DFT results

trigonal Pb3Sn3S2Se4 in P-3m1, [1-100] axis strained by +2.25%, remaining dimensions unchanged
functional: SG4
energy relative to the unstrained cell: 3.729 meV/atom
uniaxial stress, positive in tension: 2.032 GPa

monoclinic HfV2PtS8 in C2/m, with the lattice vectors of HfSn2PtS8
functional: hybrid DFT (HSE06)
largest spin moment on one atom: 1.120 μB